First-principles data

r2SCAN with half a core hole gives an O atom (neighbours Ga at 1.90 Å (which has 4 O), Zn at 2.01 Å (4 O), Zn at 2.07 Å (4 O), Ga at 2.11 Å (5 O)) in a-GaZnO (Ga:Zn = 1:1) (quenched sample no. 2, free of defects, convolved with a 1 eV broadening function, energies calibrated on the observed peak of ZnO) (remark: not checked against measurements; a learned potential made the glass) a peak cross-section of the O K-edge absorption (1st of 2 peaks) of 0.89 Mb and a peak cross-section of the O K-edge absorption (2nd of 2 peaks) of 1.44 Mb.
DFT-r2SCAN gives Pb on Mg's site in MgO (Fm-3m) (charge +2) an on-site force constant of Pb (in any direction) of 29.0 eV/Å².
optB88-vdW//rev-vdW-DF2 gives CH3O adsorbed on Ru(0001) precovered with 2.5 acac per nm² (1.59 nm² cell, acac: acetylacetonate) (remark: the same calculation in rev-vdW-DF2 missed its lab check on clean surfaces) a formation energy (against CH4(g), H2O(g) and H2(g)) of 0.31 eV.
r2SCAN+rVV10 gives polar orthorhombic HfO2 (space group 29) with cation-site Gd at 6.25% and compensating O vacancies on 1.56% of the O sublattice (in-plane lattice fixed to the polar phase's (001) plane at -1% biaxial strain, most stable orientation of this phase, one Hf30Gd2O63 special quasirandom structure) (remark: not checked against measurements) an energy relative to the polar Pca21 film of 0.0 meV per formula unit.